Computed values

r2SCAN predicts that O vacancy with 2 added H atoms near the amorphous HfO2/amorphous In2O3 interface (a-HfO2 side of interface 1, d = 1.0 Å) (remark: one site in one model; shallow levels aren't counted; the passivant doesn't stay bonded at the defect) has an only stable charge state within the gap of amorphous In2O3 of 4 e.